Calculated properties

Y3GeTe2 [P-3m1], neutral interstitial B atom (B_i), supercell size: 24 atoms, reference: pure elements; PET-OMAD-S (machine-learned potential); E_form 2.76 eV